Calculated properties

PBEsol predicts that randomly distributed substitutional Sb on Al sites in cubic RuAl (ruthenium monoaluminide) (space group Pm-3m, cubic) (6.1 defects per 100 lattice sites, i.e. 12% of the Al sublattice) has a d_min(Sb–Sb) of 3.08 Å, a minimum interatomic distance r_min for Sb-Al pairs of 2.98 Å, a minimum interatomic distance r_min for Sb-Ru pairs of 2.57 Å, a d_min(Al–Al) of 2.86 Å, a minimum interatomic distance r_min for Al-Ru pairs of 2.52 Å and a d_min(Ru–Ru) of 2.95 Å.